| Crystal | Symmetry | System | Theory | Smaller of the magnetic-ion shares of the valence and conduction band edge states in DMFT, taken as 0 when no gap exists or a wide band sets it [%] |
|---|---|---|---|---|
| titanium(III) oxide (Ti2O3) | Immm | double counting: fixed, kelvin: 600 | PBEsol+DMFT at 600 K with a fixed double counting | 0.0 |